Simulation summary

Crystal, Space group, System, Functional, Remark, Result
GaN, -, "calcium at the gallium position complexed with manganese at the gallium position (CaGa–MnGa), charge -1, spin 2, about Cs symmetry, nucleus: Ga with 4 N at 1.94 to 1.95 Å, 3.14 Å from the atom with the most spin, mean of 2 alike", r2SCAN on HSE06 geometries, -, ⁶⁹Ga quadrupolar coupling constant CQ -4.07 MHz; ∫(ρ↑ − ρ↓) dV over the atom's Voronoi cell 0.010 electrons
beta-Ga2O3, -, "lithium at the gallium position complexed with zirconium at the gallium position (LiGa–ZrGa), charge 0, spin 1/2, on the Ga site with 4 O at a mean 1.84 Å and the Ga site with 6 O at a mean 2.00 Å, about C1 symmetry, nucleus: Ga with 6 O at 1.92 to 2.07 Å, 2.0 Å from the atom with the most spin", DD-PBE0 on HSE06 geometries, "the sign means little, as η is near 1", ⁶⁹Ga quadrupolar coupling constant CQ 9.09 MHz
InGaZnO4, "P2/m, monoclinic", "rhodium at the gallium position (RhGa), Ga and Zn ordered in rows, charge -1, spin 1/2, about Cs symmetry, nucleus: Ga with 5 O at 1.92 to 1.98 Å, 3.1 Å from the atom with the most spin", HSE06, -, ⁶⁹Ga quadrupolar coupling constant CQ -12.9 MHz; asymmetry of the EFG tensor 0.25; ∫(ρ↑ − ρ↓) dV over the atom's Voronoi cell 0.000 electrons; s contribution to the site's PAW-sphere spin magnetisation -0.001 electrons
wurtzite AlN, P63mc, "Ga on Al's site next to Li on Al's site, charge +1, spin 3/2, about Cs symmetry, nucleus: Ga with 4 N at 1.92 to 1.96 Å, part of the defect, 3.8 Å from the atom with the most spin", HSE06, -, ⁶⁹Ga quadrupolar coupling constant CQ 19.2 MHz; asymmetry of the EFG tensor 0.09; ∫(ρ↑ − ρ↓) dV over the atom's Voronoi cell -0.001 electrons; s contribution to the site's PAW-sphere spin magnetisation -0.005 electrons; integrated p spin density inside the atomic PAW sphere -0.004 electrons; Nd↑ − Nd↓ in the atom's PAW sphere 0.011 electrons